DFT results

r²SCAN+rVV10//rev-vdW-DF2 predicts that Ni(Me-amd)2 adsorbed on Al/Ni-terminated NiAl(110) precovered with 12.2 Al per nm² (1.64 nm² cell, Me-amd: N,N'-dimethylacetamidinate) (remark: the same calculation in rev-vdW-DF2 missed its lab check on clean surfaces; the surface itself rearranges; an adsorbed state may be short-lived) has an adsorption energy E_ads (negative = bound) of -4.93 eV and an E_ads − E_ads(clean surface), positive if weaker of -1.48 eV.

DFT-r2SCAN predicts that a Ga atom (bonded to 4 O; 2.35 Å from the defect) at an O vacancy holding two H (charge +2; as one H on metal and a hydroxyl; the missing O was bonded to 2 Ga and 1 Zn; nearest metals Ga at 1.7 Å, Zn at 2.0 Å, Ga at 2.5 Å, Zn at 2.9 Å and Ga at 3.1 Å) in a-GaZnO (Ga:Zn = 2:1) (remark: such values missed their lab check; a learned potential made the glass; includes a lasting rearrangement of the glass) has a C_Q(⁷¹Ga) of 15.1 MHz and an electric-field-gradient (EFG) asymmetry η of 0.83.

all-electron r²SCAN ΔSCF on r²SCAN+rVV10 geometries gives a Ru atom (bonded to 4 O) of gaseous ruthenium tetroxide (RuO4) (isolated molecule) (remark: its lab check passed, but lacked some of these elements; less sure for a transition metal in a compound) a core-level Ru 3d5/2 binding-energy shift (relative to Ru bonded to 10 C in gaseous RuCp2) of 9.29 eV.

DFT-HSE06 gives Fe_i diffusion in wurtzite zinc(II) oxide (P63mc, no. 186) (path: the lowest for long-range travel within one plane, charge +2) (remark: a rival form or path lies close; the supercell may bias an open shell's anisotropy; not checked against measurements) a ∂Em/∂ε_biax in the (001) plane, tensile strain positive of -30 meV/%, a smallest signed change in migration barrier per unit tensile strain over all orientations, uniaxial stress along [100] of -34 meV/% and an upper limit over orientations of the slope of hopping barrier versus tensile strain, uniaxial loading along [100] of 18 meV/%.

detailed balance with unit sticking on rev-vdW-DF2 predicts that Al(CH3)Cl2* on Al/Ru-terminated RuAl(110) (remark: this method missed its lab check on binding energies) has a log10 of the desorption rate constant in s⁻¹ at 200 °C of -4.7, a log10 of the desorption rate constant in s⁻¹ at 300 °C of -1.0 and a log10 of the desorption rate constant in s⁻¹ at 400 °C of 1.7.

r²SCAN molecular dynamics gives the recoil ejection of B from the surface of free monolayer of h-BN (kick 25° from the outward normal at a random open azimuth to the B atom, which has 3 B-N bonds to the surface and is outermost, 4.06 nm² cell at 0 K, one trajectory after a recoil of 21.0 eV) a maximum restoring force on the B atom of 10.38 eV/Å, a height gained by the boron atom at the force maximum of 0.98 Å, an off-normal flight angle at the point of B escape of 45 deg, an in-plane kinetic energy of B on leaving the surface of 0.76 eV, a lattice kinetic energy as the departing B atom clears the slab of 1.77 eV and a maximum slab-atom displacement d_max as the B clears the surface of 1.37 Å.

DFT-r2SCAN predicts that a Zn atom (bonded to 3 O; to 4 O without the defect; 2.38 Å from the defect) at an O vacancy holding one H (charge +1; as H on metal; the missing O was bonded to 1 Ga and 3 Zn; nearest metals Zn at 1.9 Å, Ga at 2.0 Å, Zn at 2.0 Å, Zn at 2.4 Å and Zn at 3.1 Å) in a-GaZnO (Ga:Zn = 1:5) (remark: such values missed their lab check; a learned potential made the glass) has a ⁶⁷Zn NQCC (C_Q) of 46.6 MHz and an electric-field-gradient (EFG) asymmetry η of 0.48.

PBEsol ΔSCF on r²SCAN+rVV10 geometries gives an F atom (bonded to Mo, and to Hf of the surface; accepting an H bond from O; F-Mo 2.01 Å, F-surface Hf 2.40 Å) of intact adsorbed MoF6 on hydroxylated m-HfO2(-111) surface with terminal OH, bridging OH and H2O coverages of 2.3, 2.3 and 2.3 nm⁻² (at a coverage of 0.76/nm²) (remark: its lab check passed, but had no case like this; a bond of the surface opens) an EB(F 1s) (adsorbate-free surface E_vac = 0, calibrated to one experimental line) of 690.02 eV.